Experiment gives GaP (F-43m) a hole mass of 0.5 m_e (298 K) and a melting point of 1467 °C, or 1740 K. When zinc-blende GaP (F-43m) is calculated with DFT (r2SCAN), the hole eff. mass (directional harmonic avg.) is 0.227 m_0 and the temperature of fusion (T_fus) is 1741 K.
We ran DFT-PBEsol on a sheet of Bi3SbTe6 and found that its hole eff. mass (directional harmonic avg.) is 0.442 m_0.
We ran DFT-PBEsol on GeMgO2 (P21/m, No. 11) and found that its hole eff. mass (directional harmonic avg.) is 1.057 m_0 and its maximum phonon frequency at Γ (simulation cell) is 673.1 cm⁻¹.
When h-BN (P63/mmc) (+2.25% shear strain between [11-20] and [1-100]) is calculated with non-SCC DFTB+LJ (tight binding) (remark: doubtful), the hole eff. mass (directional harmonic avg.) is 0.951 m_0.
We ran DFT-PBEsol on AlAs5Ga4 (I-4, No. 82) (-1.6% biaxial strain in the (001) plane) and found that its hole eff. mass (directional harmonic avg.) is 0.110 m_0, its E_strained − E_unstrained is 4.281 meV/atom and its ⟨σ∥⟩ (tension positive) is -1.888 GPa.
We ran DFT-PBE on C2SiTi (P63mc, No. 186) (remark: doubtful) and found that its hole eff. mass (directional harmonic avg.) is 1.629 m_0.
When S5Se3Sn4 (Cm, No. 8) (-3% uniaxial strain along [010]) is calculated with PBE+D3(BJ) (remark: doubtful), the hole eff. mass (directional harmonic avg.) is 0.419 m_0.
We ran DFT-PBEsol on HfO6Pb2Zr (P4/mmm, No. 123) (remark: doubtful) and found that its hole eff. mass (directional harmonic avg.) is 0.714 m_0.
We ran DFT-PBE on GeO6Si2 (C2, No. 5) (-3% uniaxial strain along [100], other dimensions held) (remark: doubtful) and found that its hole eff. mass (directional harmonic avg.) is 3.587 m_0.
We ran DFT (r2SCAN) on Cd2MgSe3 (P3m1, No. 156) and found that its hole eff. mass (directional harmonic avg.) is 0.332 m_0.
We ran DFT-PBEsol on Ba3MgNb2O9 (P-3m1, No. 164) (-1.2% uniaxial strain along [0001]) and found that its hole eff. mass (directional harmonic avg.) is 1.193 m_0, its E_strained − E_unstrained is 1.565 meV/atom and its uniaxial normal stress (compression negative) is -2.964 GPa.
We ran DFT-PBEsol on O6Pb2TiZr (Pmm2, No. 25) (-2.25% biaxial strain in the (001) plane) (remark: doubtful) and found that its hole eff. mass (directional harmonic avg.) is 0.499 m_0.